| crystal | space group | case | theory | remark | result |
|---|---|---|---|---|---|
| InGaZnO4 | P2/m | F on O's site next to N on O's site, Ga and Zn ordered in rows, charge +1, spin 1/2, on the O site with 2 Ga and 2 Zn at a mean 2.03 Å and the O site with 3 In and 1 Zn at a mean 2.12 Å, about Cs symmetry, nucleus: O with 1 Ga at 1.96 Å and 3 In at 2.19 to 2.24 Å, 2.81 Å from the atom with the most spin, mean of 2 alike | PBEsol on HSE06 geometries | - | isotropic ¹⁷O hyperfine coupling a -5.00 MHz; axial ¹⁷O hyperfine coupling b (A∥ = a + 2b) -5.92 MHz; quadrupole coupling eQVzz/h of ¹⁷O -1.33 MHz; net spin on the atom (in its Voronoi cell) 0.034 electrons |
| gas-phase abstraction from MoO2Br2 by CH3 to form MoO2Br and CH3Br | - | - | PBE0-D3(BJ)//ωB97X-D3(BJ) | the same calculation in ωB97M-V missed its lab check on transition metals' reaction enthalpies | reaction enthalpy at 298 K 58.6 kJ/mol |
| isolated neutral S–Cd atom pair | - | collision: head-on, energy: CM frame, electronic state: lowest found | scalar-relativistic CCSD(T) | not checked against measurements | distance of closest approach (at 1000 eV) 0.562 Å; distance of closest approach (at 3000 eV) 0.3821 Å |
| single V atom on a pristine 2D GaS sheet, one monolayer thick and freestanding | - | - | rev-vdW-DF2 on r²SCAN+rVV10 geometries | not checked against measurements; a trap on the path costs more to leave; assumes that the spin changes freely | barrier to pass through the sheet from where it lands 0.85 eV |
| an isolated pair of neutral Kr and Hg atoms | - | lowest electronic state found, head-on collision, by centre-of-mass energy | scalar-relativistic CCSD(T) | not checked against measurements | distance of closest approach (at 1000 eV) 0.713 Å; distance of closest approach (at 3000 eV) 0.519 Å |
| reaction Al(CH3)(Cp)* → Al(Cp)* + CH3* on Al/Ni-terminated NiAl(110) | - | - | harmonic transition-state theory on RPBE//rev-vdW-DF2 | - | log10 of the forward rate constant in s⁻¹ (200 °C) 8.8; log10 of the forward rate constant in s⁻¹ (300 °C) 9.3; log10 of the forward rate constant in s⁻¹ (400 °C) 9.7; log10 of the backward rate constant in s⁻¹ (300 °C, per site at unit coverages) 8.8 |
| anatase titanium dioxide | - | Si_O defect | DD-RSH-CAM | this charge state isn't settled | distance from the Si atom to its nearest neighbour, O (charge +6) 1.67 Å; displacement of the Si atom from the lattice site (charge +6) 1.85 Å; distance from the Si atom to its nearest neighbour, O (charge +3) 1.64 Å; displacement of the Si atom from the lattice site (charge +3) 1.89 Å |
| elementary step CH2N* + * → HCN* + H* on Al3Ti(110) with Al termination | - | - | r²SCAN+rVV10//rev-vdW-DF2 | the same calculation in rev-vdW-DF2 missed its lab check | activation barrier from the adsorbed reactant 1.26 eV |
| bare W(110) | - | reaction HBpin → B(pin)* + H* (HBpin = pinacolborane), 1.13 nm² cell | optB88-vdW//r²SCAN+rVV10 | not checked against measurements | reaction energy (from the separated reactants to the adsorbed products) -1.98 eV |
| gas-phase ion-pair formation e⁻ + HfCp(NH2)2 → HfCp(NH2)⁺ + NH2⁻ + e⁻ | - | - | ωB97M-V//ωB97X-D3(BJ) | not checked against measurements | thermochemical threshold energy at 0 K 9.69 eV |
| Si-terminated hexagonal MoSi2(10-11) with adsorbed MoOI3 | - | - | detailed balance with unit sticking on rev-vdW-DF2 | this method missed its lab check on binding energies; the surface itself rearranges | log10 of the desorption rate constant in s⁻¹ (200 °C) -19.3; log10 of the desorption rate constant in s⁻¹ (300 °C) -12.6; log10 of the desorption rate constant in s⁻¹ (400 °C) -7.9 |
| Al_Ru substitutional defect in amorphous Ru50Zr50 | - | averaged over the different sites | DFT (r2SCAN) | not checked against measurements; a learned potential made the glass; some hops differ from the host atom's; sites were chosen for an easy hop of the host's atom | binding energy to a neighbouring Ru vacancy (positive if they attract) -0.24 eV |